InGaSe2Te (space group P3m1) by PBEsol+D3(BJ) → electronic DOS in a window of about ±0.4 eV centered on the Fermi energy 0.327 states/eV per atom
Cu2 I1 Sb1 (space group P3m1), with the lattice vectors of Cu$_2$SbBr by PBE+D3(BJ) → electronic DOS in a window of about ±0.4 eV centered on the Fermi energy 0.412 states/eV per atom
orthorhombic TiNiSi (space group Pnma), +1.5% biaxial strain in the (001) plane by AM05 → electronic DOS in a window of about ±0.4 eV centered on the Fermi energy 0.556 states/eV per atom, total energy per atom referenced to zero strain 6.269 meV atom⁻¹, average in-plane normal stress (+ tensile, − compressive) 4.790 GPa
Nb1 O8 Ta2 W1 (space group Imm2), ε$_{biax}$ = -1.6% in the (001) plane by PBEsol → electronic DOS in a window of about ±0.4 eV centered on the Fermi energy 0.343 states/eV per atom, total energy per atom referenced to zero strain 4.395 meV atom⁻¹, average in-plane normal stress (+ tensile, − compressive) -4.052 GPa
Fe3 Ni5 Pt4 (space group Pmmm) by r2SCAN → electronic DOS in a window of about ±0.4 eV centered on the Fermi energy 0.624 states/eV per atom, spin polarisation near the Fermi level -52.36 %, maximum atom-resolved spin moment 3.354 μB
Co1 Fe1 Si4 (space group P4/mmm) by r2SCAN → electronic DOS in a window of about ±0.4 eV centered on the Fermi energy 0.558 states/eV per atom, E − E(R$\bar{3}$m ordering) 4.295 meV atom⁻¹
Sn4S3Se4Te (space group P3m1) by r²SCAN+D3(BJ) → electronic DOS in a window of about ±0.4 eV centered on the Fermi energy 0.331 states/eV per atom
N6 Nb4 Ta1 Zr1 (space group P3m1), under 5 GPa pressure by PBE → electronic DOS in a window of about ±0.4 eV centered on the Fermi energy 0.441 states/eV per atom
Au1 Cu5 Sn6 (space group P$\bar{3}$m1), uniaxial [0001] strain of -0.75% by r2SCAN → electronic DOS in a window of about ±0.4 eV centered on the Fermi energy 0.306 states/eV per atom, total energy per atom referenced to zero strain 0.540 meV atom⁻¹, uniaxial stress (tension positive) -1.050 GPa
HfTa2Nb3C6 (space group Cm), -3% biaxial strain in the (100) plane by PBE → electronic DOS in a window of about ±0.4 eV centered on the Fermi energy 0.316 states/eV per atom
Pt5 S1 Se5 Te4 (space group P3m1), biaxially strained by -3% in the (0001) plane, cell otherwise fixed by LDA → electronic DOS in a window of about ±0.4 eV centered on the Fermi energy 0.336 states/eV per atom
C5 Hf6 (space group C2/m), ε$_{biax}$ = +1.6% in the (001) plane by PBEsol → electronic DOS in a window of about ±0.4 eV centered on the Fermi energy 0.237 states/eV per atom, total energy per atom referenced to zero strain 9.011 meV atom⁻¹, average in-plane normal stress (+ tensile, − compressive) 7.013 GPa
Co4 Fe7 Ni3 (space group P4/mmm) by PBE → electronic DOS in a window of about ±0.4 eV centered on the Fermi energy 1.046 states/eV per atom, spin polarisation near the Fermi level -69.66 %, maximum atom-resolved spin moment 2.705 μB
C2 Si1 Ta1 Ti2 (space group P$\bar{6}$m2) by LAK → electronic DOS in a window of about ±0.4 eV centered on the Fermi energy 0.350 states/eV per atom
Ca3 Cd1 Cu2 O6 (space group P2/m) by PBE → electronic DOS in a window of about ±0.4 eV centered on the Fermi energy 0.141 states/eV per atom
Hf1 Y1 Zr2 (space group P3m1) by LDA → electronic DOS in a window of about ±0.4 eV centered on the Fermi energy 1.157 states/eV per atom